{"compound": "ZrSe2", "system": "2D sheet", "method": "PBE0@PBE", "computed lowest direct bandgap [eV]": 2.771}
{"compound": "trigonal HgMnS2", "space_group": "P3m1", "method": "PBEsol", "remark": "doubtful: it includes the strain energy of another functional's geometry", "formation energy from the elements [eV atom⁻¹]": -0.26}